{"formula": "AcRh(BO3)2", "sg": "R-3", "xc": "DFT (r2SCAN)", "theoretical least direct gap with spin-orbit coupling [eV]": 2.38}
{"formula": "NaAg2SeCl8", "sg": "P2/m, #10", "xc": "r²SCAN+rVV10 shifted to the HSE06 gap", "refractive index at 589 nm (at 47° from c)": 1.90, "refractive index at 589 nm (along b)": 2.22, "refractive index at 589 nm (at 42° from a)": 2.55}